DFT results

r2SCAN ΔSCF on HSE06 geometries predicts that an Al atom (bonded to 4 O at 1.76 to 1.85 Å; 4.8 Å into the amorphous Al2O3 from the interface at the Ga face (0001) of GaN) in a stack of Al2O3 on (0001) GaN (remark: atoms' shifts narrowly missed their lab check; one small model of the interface; the glass has partly ordered; the frozen core made Al's shifts 12% off in test molecules) has a core-level Al 2p binding-energy shift (relative to the mean line inside the amorphous Al2O3) of 0.38 eV.